DFT results

Ga diffusing along the (10$\bar{1}$1)[1$\bar{2}$10] STGB of hcp Ru / RPBE (remark: the same calculation in r2SCAN missed its lab check) / substitutional Ga energy relative to the most stable Ga site there 0.00 eV / relative energy of the substitutional Ga–vacancy pair on Ru sites, referenced to the most stable Ga state there 1.75 eV